Simulation summary

Formula & Method & Minimum bond length from adsorbed-species carbon to surface rhodium [Å] & d$_{max}$(C-H) within the adsorbate [Å] & C–C bond length in the adsorbate [Å] \\
\hline
C$_2$H$_5$ adsorbed on the Rh(111) surface & rev-vdW-DF2 & 2.10 & 1.11 & 1.51 \\